First-principles data

Compound  Space group  Case  Method  Remark  Result
layered hexagonal (held flat) AlN with Zn on 8.33% of the cation sites and Hf on 8.33% of the cation sites  -  clamped to the wurtzite phase's (0001) plane at 0% biaxial strain, one quasi-random Al40Zn4Hf4N48 cell  r2SCAN  not checked against measurements  lattice constant a 3.166 Å; lattice constant c 4.544 Å
α-cristobalite SiO2(101) terminated by 4.9 non-geminal single silanol groups per nm²  -  reaction O-Sb(OEt)2* + H2O → O-Sb(OH)(OEt)* + EtOH (co-reactant's ligand exchange; following O-H* + Sb(OEt)3 → O-Sb(OEt)2* + EtOH; the grafted Sb is bonded to one O of the surface), 1.63 nm² cell  transition-state theory on r²SCAN+rVV10  this method missed its lab check on barriers; the products lie above the transition state  log10 of the rate constant of crossing the barrier in s⁻¹ (from the adsorbed state, 300 °C) 5.3; log10 of the rate constant of crossing the barrier in s⁻¹ (from the adsorbed state, 400 °C) 6.4
[Ga(C10H12N2O8)(OH)]²⁻(aq)  -  distorted octahedral, singlet, ligand bound by 2 amine N and 3 carboxyl O; ligand, in any protonation state: ethylenediaminetetraacetate  ωB97M-V/SMD//B3LYP-D4 with no outer waters  -  HOMO energy -9.244 eV; LUMO energy (may be a diffuse state) 0.834 eV; continuum solvation energy -758.0 kJ/mol; dipole moment (about the center of mass) 14.47 D
HfZrO4  Pc  La on Zr's site next to a vacancy of O, on the O site with 1 Hf + 2 Zr neighbours at a mean 2.11 Å, net spin 0 μB at charge -1 and 1 μB at charge -2  DD-r²SCAN  one charge is never the lowest (negative U); the host also self-traps holes; such values missed their lab check  vertical emission energy if radiative (hole capture at charge -2) 4.74 eV
cubic GaSb  -  Mn-on-Ga substitution (Mn_Ga), charge -1, 5 unpaired electrons  PBEsol  -  distance from Mn to Sb (the 4 nearest Sb) 2.62 Å
Si dangling bond back-bonded to two Si and one O near the HfSiO4/Si(001) interface  -  0.6 Å into the Si from interface 2, the lower (001) face of Si against HfSiO4, total charge 0, reaction: Si-H + HF → Si-F + H2  r²SCAN + transition-state theory with a kT/h prefactor  one path at one site in one model; an end point may not be fully relaxed; more than one step, with one saddle converged; HSE06 and r2SCAN have different tops; not checked against measurements  log10 of the zero-point-corrected forward rate per second (at 125 °C) -3.4; log10 of the zero-point-corrected forward rate per second (at 400 °C) 3.5; log10 of the zero-point-corrected reverse rate per second (at 125 °C) -15.0; log10 of the zero-point-corrected reverse rate per second (at 400 °C) -3.4
amorphous 5:1:6 indium-gallium-zinc oxide  -  Zn atom (bonded to 5 O; 3.40 Å from the defect) at interstitial H (charge -1; as H on metal; nearest metals Zn at 1.6 Å, Zn at 1.7 Å, In at 3.1 Å, In at 3.4 Å and Zn at 3.4 Å)  HSE06 on r²SCAN geometries  such values missed their lab check; a learned potential made the glass; usually not the lowest form at this charge; includes a lasting rearrangement of the glass  quadrupole coupling C_Q of ⁶⁷Zn -9.5 MHz
H3O⁺-mediated Si–C bond hydrolysis in Si(OH)3–CH3 (low-k SiCOH cluster model) in aqueous solution  -  1 further explicit water, etchant at 1 mol/L, dissociative path  PBE0-D3(BJ)/SMD//B3LYP-D4  this method missed its lab check; no saddle was found, so a constrained structure stands in for it; with so few waters the separated reactants lie too high, so the etchant seems too reactive  Gibbs energy of the third transition state relative to the separated reactants (Si-O forms and H transfer, 25 °C) 154.0 kJ/mol
adlayer of IrCp on Ir(100)  -  1.19 nm² cell  rev-vdW-DF2  not checked against measurements; a forced packing, past saturation  mean formation energy per adsorbate (5.0 per nm², against Ir(s), CH4(g) and H2(g)) 5.74 eV
a shorted capacitor of polar (Pca21) Hf0.5Zr0.5O2 (111) between Ir(111) electrodes  -  6 cation planes thick, ordered alloy, fcc Ir strained to fit the film, abrupt single-domain model, polarization counted from cubic fluorite, with 1/2 O added and 1/2 H added for each outermost cation at its top interface, at the bottom electrode  TASK on r²SCAN+rVV10 geometries  the same calculation in r2SCAN+rVV10 missed its lab check; includes any change in the interface's bonding  change in the electron barrier on polarization switching (pointing away from the electrode minus toward it) -0.08 eV
Si(100)-(2×1) surface made up of H–Si–Si–OH dimers with all OH groups on one side of the row  -  band of the bend of OH bonded to Hf and Si (one mode per cell) at the reacting site before the step O-H* + O-HfCl3* → (O)2HfCl2* + HCl (earlier: HfCl4 binds at O-H and loses Cl as HCl), 1.2 nm² cell  r²SCAN+rVV10  not checked against measurements  infrared intensity (per cell, field normal to the surface) 130 km/mol
gaseous CuCl(NH2)  -  name: amidochlorocopper  binary-encounter-Bethe (BEB) theory on G0W0 levels//ωB97X-D3(BJ)  not checked against measurements  peak total electron-impact ionization cross section 9.26 Å²; electron energy at the peak of the ionization cross section 94 eV
a-Ta2O5 (4.7 OH/nm²)  -  C atom (in C5H16NSi, which has no bond to the surface; bonded to 3 H and N; C-N 1.49 Å) of reacted SiMe3(NMe2) (turned into C5H16NSi (with H from the slab, with no bond to the surface)), coverage 0.79 per nm²  PBEsol ΔSCF on r²SCAN+rVV10 geometries  its lab check passed, but had no case like this; one small patch, and a learned potential made the glass; the surface is metastable, as it has a lower form; other products may be lower  core-level C 1s binding energy (from the vacuum level of the adsorbate-free surface, calibrated to one measured line) 290.95 eV
amorphous In-Ga-Zn oxide (In:Ga:Zn = 2:3:1)  -  In atom (neighbours O at 2.04, 2.07, 2.10 and 2.41 Å; nearest metal Zn at 2.93 Å; 1.41 Å from the defect) at an O vacancy (charge +1; the missing O was bonded to 1 In and 2 Ga; nearest metals In at 1.4 Å, Ga at 2.0 Å, Ga at 2.4 Å, In at 3.3 Å and Zn at 3.5 Å)  LAK on r²SCAN geometries  a learned potential made the glass; this form is never the stable one in HSE06  net s spin on the atom (in its PAW sphere) 0.041 electrons; net p spin on the atom (in its PAW sphere) 0.051 electrons; net d spin on the atom (in its PAW sphere) 0.011 electrons
gas-phase dissociation SnH3(OSiMe3) → SnH3 + OSiMe3  -  -  CCSD(T)//ωB97X-D3(BJ)  not checked against measurements  bond dissociation energy at 0 K 4.19 eV
unmodified rhenium (0001)  -  ordered monolayer of the carboxylic acid C19H38O2 (R-COOH → RCOO* + ½ H2, R = octadecyl), 3.81 molecules per nm², 1 per cell  rev-vdW-DF2  not checked against measurements  reaction energy per molecule (from the uncoated surface and the gas, negative if favourable) -2.89 eV; reaction energy per area (from the uncoated surface and the gas, negative if favourable) -11.0 eV/nm²; work function of the uncoated surface 5.27 eV